Crystal  Space group  Case  Method  Ionization potential [eV]
CHgOSn  R3m, #160  (112̄0) facet, 7.2 Å film  DFT-r2SCAN  5.50
cubic BaCl₂  Fm3̄m, #225  (111) facet, 12.8 Å film  DFT (LDA)  7.27